DFT results

Within r2SCAN+D3(BJ)-ATM, triclinic CaMg2ZnBi2N6 (P1) is found to have an E_mix (ref. CaMg3Bi2N6 and CaZn3Bi2N6, both P1) of 4.554 meV atom⁻¹.